Task: estimate the r2SCAN+rVV10 result for CdSe2 (Pnnm, #58).
Answer: net spin moment 0.0 μ_B/atom